Ti13Ni2 (P-1), (010) surface, 12.8 Å film | vdW-DF2 | DOS within ~0.2 eV of EF 1.446 states/eV per atom